Simulation summary

gallium zinc oxide (amorphous, 1 Ga per 1 Zn), O atom (bonded to 1 Ga and 2 Zn; 3.45 Å from the defect) at interstitial H (charge +1; as a hydroxyl; nearest metals Ga at 2.4 Å, Zn at 2.6 Å, Ga at 3.2 Å, Zn at 3.4 Å and Zn at 3.6 Å) by r2SCAN (remark: such values missed their lab check; a learned potential made the glass; includes a lasting rearrangement of the glass) → C_Q(¹⁷O) 4.26 MHz, quadrupole asymmetry parameter η 0.52